[HLE17] F4In2Sn (I4/mmm): mean electron effective mass = 0.39 m_e
[HSE06] FNSiSnSr6 (F-43m): mean electron effective mass = 0.08 m_e